Calculated properties

According to PBEsol, C₂NbTa [P4/mmm] has a density of 11.28 g/cm3, an average nearest-neighbor distance ⟨d_NN⟩ of 2.221 Å, an average nearest-neighbor distance around Nb (CN = 6) of 2.222 Å and an average nearest-neighbor distance around Ta (CN = 6) of 2.222 Å.
At the r2SCAN+SOC level, W substituting for Al in A15 Nb3Al [Pm-3n] (1 in 8) shows a substitution energy E_sub of 0.30 eV.
According to HSE06, Cl_O (next to 2 La and 3 Y) in LaLuO₉Y₄ [Cm] (1 in 27) has a calculated widest band gap in the vicinity of the Fermi level of 5.206 eV and a calculated energy separation between the highest filled and lowest empty states of 0.000 eV.
According to HISS, Ir7Ga [Fm-3m] has a Hill-averaged Poisson ratio of 0.244.
According to PBEsol, Pd4Ni5 [I4/mmm] has a calculated bandgap energy of 0.00 eV.
At the r²SCAN level, Va_Ba⁰ (8-fold site) in Ba₂O₅Ti₂ [P4/mmm] (36-atom cell) shows a density of states within about 0.4 eV of the Fermi energy of 0.382 states/eV per atom.
At the r2SCAN+D3(BJ) level, As_Te (next to 2 Ti and 1 Zr) in Se₃TeTiZr [Pm] (1 in 4) shows a unit cell dimension a of 6.402 Å, a b lattice parameter of 3.694 Å, a unit-cell parameter c of 12.42 Å, an average distance from the dopant site to its 3 nearest neighbors of 2.595 Å and a relative change in volume per atom of -2.038 %.
According to vdW-DF-cx, Al₇Rh₈Sb [Fd3̄m] (far pair) has a density of states within about 0.4 eV of the Fermi energy of 0.542 states/eV per atom.
According to PET-OMat-S (machine-learned potential), Al₂AuLa [C2/m] has a volume of 22.7 Å^3/atom.
At the r2SCAN+D3(BJ)-ATM+SOC level, Ga₅IrTi [P4/mmm] shows a density of states within about 0.4 eV of the Fermi energy of 0.428 states/eV per atom.
At the HSE06 level, Cs₂I₅Li₃ [C2/m] shows a calculated smallest direct gap of 4.855 eV.
According to r²SCAN, Ir₄Sn₆Zr [I4̄2m] has a ΔH_f of -0.32 eV/atom.
At the HSE06 level, Al₃Cu₂NiSc₂Zr [Amm2] shows a calculated bandgap energy of 0.00 eV.
According to HSE06, Va_Lu⁰ in Lu₃Pd₄ [R3̄] (28-atom cell) has a density of states within about 0.4 eV of the Fermi energy of 0.357 states/eV per atom.
At the r2SCAN+SOC level, the (11-20) surface of RhPt3 [R-3m] (8.2 Å film) shows an E_vac − E_F of 5.20 eV.
According to HSE06, a Be₂P₂Ra(100) slab [I4/mmm] (11.3 Å film) has a calculated bandgap energy of 0.99 eV.
At the r²SCAN level, the (100) surface of Hf2Co2In [P4/mbm] (7.1 Å film) shows an E_vac − E_F of 3.75 eV.
According to LDA, a BaCu₂Mg(112̄0) slab [R3̄m] (9.0 Å film) has an E_vac − E_F of 3.12 eV.
At the LDA level, the (110) surface of Fe6CoPt2Ni [P4mm] (7.7 Å film) shows a density of states within about 0.2 eV of the Fermi energy of 1.015 states/eV per atom, a DOS spin polarization near E_F of -53.82 % and a maximum local spin moment of 3.150 μ_B.
At the PET-OMat-S (machine-learned potential) level, GaNTi₃ [P4/mbm] shows an arithmetic mean of the Voigt and Reuss shear moduli of 59.50 GPa, a polycrystalline Young's modulus (Hill) of 158.4 GPa, an elastic constant C11 of 262.6 GPa, an elastic constant C12 of 95.08 GPa, an elastic constant C13 of 116.7 GPa and an elastic constant C33 of 227.9 GPa.
According to HSE12s, an Ag₂CuIn₄(110) slab [C2/m] (8.1 Å film) has a density of states within about 0.2 eV of the Fermi energy of 0.422 states/eV per atom.
According to revTPSS, Mo_Ti in HfMn₄Ti [F4̄3m] (1 in 4) (remark: doubtful: it includes the strain energy of another functional's geometry) has a substitution energy E_sub of 0.95 eV.
According to LDA, an Ag₂Au₂Mg₃(0001) slab [R3̄m] (13.4 Å film) (remark: doubtful) has an E_vac − E_F of 3.88 eV.
At the r²SCAN level, AlO₃V [P2₁/m] (remark: not the ground state) shows a maximum local spin moment of 1.686 μ_B.